Simulation summary

Q: What does rev-vdW-DF2 give for a neutral Ga vacancy (V_Ga) (site 1 of 8) in ordered GaSe0.75S0.25 (space group P3m1) (48-atom supercell, elemental reference states)?
A: The defect formation energy is 2.31 eV.